Computed values

Formula & Symmetry & Case & Functional & Minimum surface energy among terminations of the (001) plane [J/m^2] & Φ_(001) (most stable termination) [eV] \\
\hline
ThNb$_2$C$_3$ & Immm, No. 71 & face: (0 0 1) & PBEsol & 1.27 & 2.70 \\